## C<sub>7</sub>H<sub>13</sub>InO<sub>2</sub> [P-1]
HSE06 results
calculated least direct gap: 4.03 eV
calculated band gap with spin-orbit coupling: 3.90 eV

## La<sub>2</sub>NiScS<sub>5</sub> [Cmc2<sub>1</sub>]
HSE06 results
calculated least direct gap: 0.38 eV

## C<sub>17</sub>H<sub>9</sub>ClO<sub>3</sub> [P-1]
HSE06 results
calculated least direct gap: 3.43 eV
calculated band gap with spin-orbit coupling: 3.34 eV

## Ag<sub>3</sub>NSeO<sub>3</sub> [R3c]
GW (G0W0 from r2SCAN) results
calculated least direct gap: 2.25 eV
quasiparticle weight at valence top: 0.76
quasiparticle weight at conduction bottom: 0.79
calculated band gap with spin-orbit coupling: 2.08 eV
calculated least direct gap with spin-orbit coupling: 2.17 eV

## Cu<sub>3</sub>Mg<sub>2</sub>SbO<sub>6</sub> [R-3c]
r2SCAN results
calculated least direct gap: 1.43 eV
calculated band gap with spin-orbit coupling: 1.43 eV

## NH<sub>4</sub>Zn<sub>4</sub>(NH<sub>3</sub>)(PO<sub>4</sub>)<sub>3</sub> [P-1]
r2SCAN results
calculated least direct gap: 4.53 eV

## CdPo [F-43m]
HSE06 results
calculated least direct gap: 0.18 eV
calculated band gap with spin-orbit coupling: 0.00 eV

## PbHf3O8 [P2]
HSE06 results
calculated least direct gap: 3.98 eV
calculated band gap with spin-orbit coupling: 3.95 eV
calculated least direct gap with spin-orbit coupling: 4.00 eV